PBE0 predicts that the point defect Br_Se (site 2 of 2) in tetragonal Pb8S3Se4Te (space group P4/mmm, no. 123) (1-in-8 replacement) has a computed largest energy gap near the Fermi level of 0.622 eV and a computed HOMO-LUMO gap of 0.000 eV.